crystal	space group	system	method	remark	result
CrTaSiC3	P3m1, #156	-	RPA@PBEsol	doubtful: it includes the strain energy of another functional's geometry	heat of formation 0.2 eV atom⁻¹
Cd5HgSe4Te2	P3m1	-	SevenNet-0 (machine-learned potential)	-	elastic stiffness constant C44 9.49 GPa; Poisson's ratio from the Hill-averaged bulk and shear moduli 0.385; polycrystalline longitudinal sound velocity 3.012 km s⁻¹; vt (polycrystal) 1.303 km s⁻¹; Debye temperature from elastic constants 137.8 K
CuNi4Sc	F-43m, #216	-	r2SCAN	-	electronic DOS in a window of about ±0.2 eV centered on the Fermi energy 1.003 states/eV per atom
Al2NbTi3N2	P3m1, #156	-	r2SCAN	-	mass density 4.965 g/cm^3; mean distance to the closest neighbouring atom 2.274 Å; a-axis lattice constant 2.988 Å; c lattice constant 13.78 Å; average of the 3 shortest interatomic distances from the Nb site 2.189 Å
SnCo4Ag	F-43m, #216	-	MACE-MPA-0 (machine-learned potential)	-	heat of formation 0.2 eV atom⁻¹
Zn2AuAgZr2	P-6m2, #187	under 5 GPa pressure	HISS	without LO-TO splitting	ω_max(Γ) 255 cm-1
PdRh2Si2	P4/mbm, #127	-	PBEsol	-	calculated band-gap energy 0.0 eV
CuKCs4O2S	P4/mmm, #123	-	r²SCANh	-	calculated band-gap energy 1.9 eV